DFT results

PBEsol run on intermetallic Zn7Al (P-6m2) finished: N(E) within ~0.4 eV of EF = 0.246 states/eV per atom